Calculated properties

Cd2GeSe4 [I-4] by PET-MAD-S 1.6 (machine-learned potential) -> bulk modulus B 34 GPa
GaAlN2 [Pmmn], -3% biaxial strain in the (100) plane, other dimensions held by rSCAN -> calculated smallest valence-to-conduction band gap at the same k-point 3.166 eV
Cs2NaInI4 [P2/m] by CAM-B3LYP -> calculated smallest valence-to-conduction band gap at the same k-point 6.256 eV
Y2PtAl [Amm2] by BEEF-vdW -> mean density of states in a window of roughly ±0.2 eV centred on EF 0.970 states/eV per atom, average band velocity magnitude at EF 2.379 10⁵ m/s
PbInFeF6 [P3m1] by r²SCAN -> directionally averaged hole effective mass (harmonic mean) 1.986 mₑ, highest spin magnetic moment among all atomic sites 4.109 μB
HgGeS [P3m1], -1.2% biaxial strain in the (0001) plane by r2SCAN+rVV10 -> strain energy per atom 1.617 meV per atom, half-trace of the in-plane stress tensor (compression negative) -0.894 GPa
Sr3Zn3Bi2AsH3 [R3] by r²SCAN -> electron effective mass 0.10 mₑ
ZrSi2 [P6422], on the lattice of TaSi2 by LDA (VWN) -> calculated E_gap 0.0 eV; vs lab value: unstrained ZrSi2 (phase not stated): band gap 0 eV (metallic, no gap)
MgY3N [Pm-3m], +3% biaxial strain parallel to (001), zero out-of-plane strain by SCAN -> strain energy per atom 19.01 meV per atom, half-trace of the in-plane stress tensor (compression negative) 4.241 GPa
Nb5WSn2 [P-4m2] by PET-OMAD-S (machine-learned potential) -> shear modulus (VRH average) 61.60 GPa, VRH Young's modulus 164.8 GPa, second-order elastic constant C11 278.9 GPa, second-order elastic constant C12 118.4 GPa, second-order elastic constant C13 108.0 GPa, second-order elastic constant C33 295.3 GPa
YHfZr2 [P4/mmm] by PET-OMat-S (machine-learned potential) (remark: without LO-TO splitting) -> highest Γ-point phonon frequency 145 cm^-1
HfMnIrRh [F-43m] by LDA -> V/N 15 Å^3/atom
NaAlSe2 [C2/c], +1.6% biaxial strain parallel to (001), zero out-of-plane strain by GGA-PBEsol -> strain energy per atom 1.303 meV per atom, half-trace of the in-plane stress tensor (compression negative) 0.666 GPa
GeF4 [I-43m] by vdW-DF-cx -> lowest zone-center optical phonon frequency (negative if imaginary) 112.4 cm^-1
ZnTiF6 [Fm-3m], -3% biaxial strain parallel to (001) by r²SCAN -> mass density 3.394 g/cm3, average nearest-neighbour interatomic distance 1.857 Å, minimum first-shell coordination distance d_min of F 1.839 Å, distance from fluorine to the furthest atom in its first coordination sphere 2.061 Å, strain perpendicular to the (001) plane 1.304 %
Hf4CuGa [I422] by r²SCAN -> mass density 12.39 g/cm3, average nearest-neighbour interatomic distance 2.724 Å, a-axis length 6.789 Å, lattice constant c 4.928 Å, average distance from the Hf site to its 15 nearest neighbors 3.199 Å
ordered MgS0.5Se0.5 [I-42d] by HSE -> calculated E_gap 4.0 eV
Sc3InAl2N6 [P-3m1] by GGA-PBEsol -> bulk modulus B 219 GPa
Rb2NaCe3S6 [C2/m] by SOGGA11 -> net magnetization 0.2 μ_B/atom
Ni6InSb [P-6m2] by HSE -> calculated E_gap 0.0 eV
AlIn3P2Sb2 [Cm] by r2SCAN+SOC -> electron effective mass 0.06 mₑ
LaCa [R-3m] by r²SCAN -> formation enthalpy 0.1 eV/atom
YRh2PtB [P4/mmm], on the lattice of LaRh2PtB by HSE -> mean density of states in a window of roughly ±0.2 eV centred on EF 0.042 states/eV per atom
LaNi2 [Fd-3m], at the lattice parameters of LaRh2 by GGA-PBEsol -> lowest zone-center optical phonon frequency (negative if imaginary) 74.12 cm^-1